MACE-MPA-0 (machine-learned potential) gives FeNiB (space group Fmmm) (under biaxial strain of -1.5% in the (100) plane) an energy relative to the unstrained cell of 6.049 meV/atom and a mean in-plane stress, positive in tension of -7.418 GPa.
PBE predicts that LaCo₃Sn₇ (space group R-3c) has a net magnetic moment of 0.0 μB per atom.
PBEsol predicts that PdCoB₂ (space group Pmn2₁) (keeping the FeCoB₂ lattice) has a mean distance to the nearest neighbour of 1.920 Å and a mean distance from the Pd site to its 7 nearest neighbours of 2.217 Å.
PBE predicts that Pb₅STe₄ (space group I4/mmm) (under biaxial strain of +1.5% in the (001) plane) has a lattice constant a of 4.652 Å, a lattice constant c of 32.20 Å, a density of 7.525 g/cm³, a mean distance to the nearest neighbour of 3.149 Å, a shortest distance from Pb to its first shell of neighbours of 2.974 Å and a longest distance from Pb to its first shell of neighbours of 3.384 Å.
SCAN gives Zn₃PSb (space group Pmm2) a density of states within about 0.2 eV of the Fermi level of 0.159 states/eV per atom.
PET-MAD-S 1.6 (machine-learned potential) gives Sr₂Ag₂AsSb (space group P-6m2) a shear modulus (Hill average) of 30.41 GPa, a Young's modulus (Hill average) of 75.21 GPa, an elastic constant C11 of 111.8 GPa, an elastic constant C12 of 42.15 GPa, an elastic constant C13 of 21.29 GPa and an elastic constant C33 of 61.62 GPa.
PBEsol predicts that GeZnO₂ (space group P3m1) has a lowest optical phonon at the zone centre (negative if imaginary) of -37.48 cm⁻¹.
PBEsol+SOC predicts that PdSe2 (space group Pa-3) has a calculated band gap of 0.0 eV. Experimentally, PdSe2 (orthorhombic, Pbca) has a band gap of 0.4 eV (polycrystal, thermal gap, p-type).
LDA gives AuBiZr₂O₆ (space group P4/mmm) (at 1.5 GPa) a volume of 13 Å³ per atom.
PBEsol predicts that In₂PSb (space group R-3m) (under biaxial strain of +3% in the (0001) plane) has a strain normal to the (0001) plane of -3.255 %.
PBEsol gives PtCu (space group P4/mmm) (at 3 GPa) a calculated band gap of 0.0 eV.
PET-OMAD-S (machine-learned potential) predicts that HfWO5 (space group Pm) has a lowest optical phonon at the zone centre (negative if imaginary) of -79.28 cm⁻¹.